Simulation summary

We ran LAK on r2SCAN geometries on a Ga atom (neighbours O at 1.82, 1.83, 1.88 and 1.96 Å; nearest metal Zn at 2.91 Å; 2.09 Å from the defect) at an O vacancy (charge +2; the missing O was bonded to 2 In and 1 Ga; nearest metals In at 2.0 Å, Ga at 2.1 Å, Ga at 2.5 Å, In at 2.7 Å and Ga at 3.3 Å) in a-InGaZnO4 (cooling rate 3 K/ps) (remark: such values missed their lab check; a learned potential made the glass) and found that its ⁷¹Ga QCC (C_Q) is 32.4 MHz and its electric-field-gradient (EFG) asymmetry η is 0.72.
When Sc on Hf's site next to W on Hf's site in HfZrO4 (space group Pc) (an ordered alloy, in its lowest form at each charge) is calculated with HSE06 (remark: the supercell may bias an open shell's anisotropy; not checked against measurements), the strain derivative of the defect formation energy, dE_f/dε, for biaxial tension in the (001) plane, q = -1, EF at the VBM is 47 meV/% and the formation energy strain slope, uniaxial tension ∥ [100], q = -1, EF − E_VBM = 0 is 44 meV/%.
When a freestanding (001)-oriented ZrO2 thin film 6 cation layers thick, cut from the ferroelectric orthorhombic Pca2_1 phase (bulk polarization along c, 1×2 supercell (53 Å²) containing 2 Gd in place of Zr in the central layers and 1 O vacancy, with 2 OH⁻ bound to the positive termination and as many H⁺ to the negative) is calculated with LDA on r2SCAN+rVV10 geometries (remark: not checked against measurements; the doped film is only metastable; includes a rearrangement of a face), the E_sol vs. Gd2O3 (bixbyite, consumed) and ZrO2 (monoclinic, released) is -0.172 eV per Gd.
We ran PBEsol on r2SCAN geometries on vacancy-assisted tungsten migration in Ti2AlC (space group P6_3/mmc) (starting from an W_Al–V_Al pair, whose minimum-energy arrangement puts W on the Ti sublattice) (remark: not checked against measurements; activation energies built on it missed their lab check) and found that its barrier to migration parallel to the (001) plane is 1.38 eV and its highest transition-state energy among the impurity hops, referenced to the ground-state impurity–vacancy complex is 1.33 eV.
We ran r2SCAN+rVV10 on a surface Co atom (bonded to 9 Co, and to C of the adsorbate; 0.1 Å above the adsorbate-free surface's top heavy atom) beside intact adsorbed W(CO)6 on adsorbate-free Co(0001) (adsorbate coverage of 1.19 per nm²) (remark: at best metastable, as a reacted form is lower) and found that its d_min(Co–Co) is 2.44 Å, its longest Co–Co bond length is 2.51 Å and its surface–adsorbate Co–C bond length is 1.84 Å.
When an O atom (bonded to 1 Ga and 3 Zn; 3.41 Å from the defect) at an O vacancy (charge +2; the missing O was bonded to 1 Ga and 2 Zn; nearest metals Zn at 1.8 Å, Ga at 1.9 Å, Zn at 2.2 Å, Ga at 3.1 Å and Zn at 3.4 Å) in amorphous Ga-Zn-O with Ga:Zn = 1:2 is calculated with LAK on r2SCAN geometries (remark: such values missed their lab check; a learned potential made the glass; includes a lasting rearrangement of the glass), the ¹⁷O quadrupolar coupling constant C_Q is 3.09 MHz.
We ran r2SCAN ΔSCF on r2SCAN+rVV10 geometries on a surface Pd atom (bonded to 9 Pd, and to C and Al of the adsorbate; 0.2 Å above the adsorbate-free surface's top heavy atom) beside the adsorbed product of the step AlMe3 → AlMe2* + Me* on bare Pd(111) (coverage 0.95 per nm²) (remark: its lab check passed, but had no case like this; the product may have lower forms) and found that its EB(Pd 3d5/2) (EF = 0, calibrated to one experimental line) is 336.00 eV, its palladium 3d5/2 core-electron binding energy shift (ΔCEBE) from the same level in the substrate is 0.91 eV, its initial-state part of BE(Pd 3d5/2) − BE(substrate Pd 3d5/2) is 0.55 eV and its Pd 3d5/2 core-level shift from the substrate line (final-state part only) is 0.36 eV.
We ran HSE06 on a defect pair of nitrogen on the oxygen site and titanium on the hafnium site (N_O–Ti_Hf) in hafnon (HfSiO4) (charge 0, spin 1/2, about Cs symmetry, nucleus: O with 1 Si at 1.62 Å and 2 Hf at 2.11 to 2.26 Å, 2.84 Å from the atom with the most spin, mean of 2 alike) (remark: the sign means little, as η is near 1) and found that its CQ(¹⁷O) is -2.77 MHz and its EFG asymmetry (Vxx − Vyy)/Vzz is 0.98.
When an O atom (bonded to 1 In and 3 Zn at 2.01 to 2.10 Å) in amorphous In-Zn-O with In:Zn = 1:3 (no defects, quench #6) is calculated with r2SCAN (remark: such values missed their lab check; a learned potential made the glass; the sign means little, as η is near 1), the ¹⁷O quadrupolar coupling constant C_Q is 2.23 MHz and the electric-field-gradient (EFG) asymmetry η is 0.91.
When HI adsorbed on Al/Cu-terminated η2-CuAl(001) (axes b < c < a) is calculated with r2SCAN+rVV10//rev-vdW-DF2 (remark: the same calculation in rev-vdW-DF2 missed its lab check on binding energies; some starts fell apart, so it may be short-lived), the G_ads (harmonic), 10 Pa, 200 °C is 0.66 eV, the G_ads (harmonic), 10 Pa, 300 °C is 0.87 eV and the G_ads (harmonic), 10 Pa, 400 °C is 1.08 eV.
We ran HSE06 on molybdenum on the zirconium site (Mo_Zr) in baddeleyite (ZrO2) (charge +1, spin 1/2, about C1 symmetry, nucleus: O with 1 Mo at 2.09 Å and 3 Zr at 2.19 to 2.34 Å, 2.09 Å from the atom with the most spin) and found that its ¹⁷O hyperfine coupling (Axx + Ayy + Azz)/3 is 0.14 MHz, its axial component of the ¹⁷O hyperfine tensor, (A∥ − A_iso)/2 is -5.60 MHz, its CQ(¹⁷O) is -2.99 MHz, its EFG asymmetry (Vxx − Vyy)/Vzz is 0.19, its ∫(ρ↑ − ρ↓) dV over the atom's Voronoi cell is 0.031 electrons and its p-projected spin magnetization within the atom's PAW sphere is 0.012 electrons.
We ran DD-PBE0 on HSE06 geometries on a defect pair of fluorine on the oxygen site and magnesium on the titanium site (F_O–Mg_Ti) in rutile TiO2 (space group P4_2/mnm) (charge 0, spin 1/2, about C1 symmetry, nucleus: Mg with 1 F at 2.01 Å and 5 O at 2.02 to 2.06 Å, part of the defect, 2.06 Å from the atom with the most spin) (remark: this charge is never the stable one) and found that its ²⁵Mg quadrupolar coupling constant CQ is 4.26 MHz and its ∫(ρ↑ − ρ↓) dV over the atom's Voronoi cell is -0.003 electrons.
We ran LAK + defect scattering theory on an additional atom of silicon in Ni2Al3 (space group P-3m1) (Al-site kick-out, with the displaced Al kept in the cell) (remark: not checked against measurements; less reliable, as a host atom has left its site; may not be converged with the cell's size) and found that its average residual resistivity per at.% over crystal directions, dilute limit is 8.05 μΩ cm per at.%.
We ran HSE06 on Ti on Hf's site next to Zr on Hf's site in monoclinic HfO2 (space group P21/c) (charge +1, spin 1/2, about C1 symmetry, nucleus: O with 3 Hf at 2.15 to 2.24 Å and 1 Ti at 2.24 Å, 2.83 Å from the atom with the most spin) and found that its ¹⁷O hyperfine coupling (Axx + Ayy + Azz)/3 is -3.46 MHz, its axial component of the ¹⁷O hyperfine tensor, (A∥ − A_iso)/2 is -3.37 MHz, its CQ(¹⁷O) is -1.66 MHz, its EFG asymmetry (Vxx − Vyy)/Vzz is 0.55, its ∫(ρ↑ − ρ↓) dV over the atom's Voronoi cell is 0.017 electrons and its local s-channel spin population (PAW-sphere projection) is 0.001 electrons.
We ran RPBE ΔSCF on r2SCAN+rVV10 geometries on an O atom (bonded to C and Ti) of intact adsorbed Ti(OiPr)4 on adsorbate-free Mo(110) (adsorbate coverage of 0.65 per nm²) (remark: not checked against measurements; the hole is probably overscreened in this small cell; a charge-transfer final state, so the main line may lie higher) and found that its core-level O 1s binding-energy shift (relative to O bonded to C and Ti in gaseous Ti(OiPr)4, after adding the adsorbate-free surface's work function) is -0.24 eV.
When the adsorbed product of the step OH* + CF3COOH → O2CCF3* + H2O on hydroxylated rutile SnO2(110), with 4.7 terminal OH and 4.7 bridging OH per nm² (coverage 0.78 per nm²) is calculated with r2SCAN on r2SCAN+rVV10 geometries (remark: the product may have lower forms), the adsorbate-induced vacuum level shift relative to the adsorbate-free surface is 0.45 eV.